First-principles data

- SnAgLa3Se7 in P6_3, No. 173, at 600 kelvin: r²SCAN+rVV10 frequency at 50% cumulative lattice thermal conductivity for 100 nm grains 33 cm⁻¹, frequency at 90% cumulative lattice thermal conductivity for 100 nm grains 86 cm⁻¹
- GaNaCs2F6 in R-3m, No. 166, at 300 kelvin: r²SCAN frequency at 50% cumulative lattice thermal conductivity for 100 nm grains 38 cm⁻¹, frequency at 90% cumulative lattice thermal conductivity for 100 nm grains 98 cm⁻¹